Crystal; System; Method; Remark; (+3/+2) charge transition level above the a-InGaZn4O7 VBM [eV]; (+3/+2) charge transition level below the CBM of amorphous InGaZn4O7 [eV]; (+3/+2) charge transition level above the a-HfO2 VBM [eV]; (+3/+2) charge transition level below the CBM of amorphous HfO2 [eV]; (+2/+1) charge transition level above the a-InGaZn4O7 VBM [eV]; (+2/+1) charge transition level below the CBM of amorphous InGaZn4O7 [eV]
N-on-O substitutional defect near the amorphous HfO2/amorphous InGaZn4O7 heterointerface; 4.0 Å into the amorphous InGaZn4O7 from interface 2, at a site bonded to 1 Ga + 2 Zn; HSE06; "one site in one model; a metastable level; the glass itself may hold the carrier; not converged with the cell's size; this method missed its lab check"; 0.96; 1.51; 0.99; 4.56; 2.19; 0.28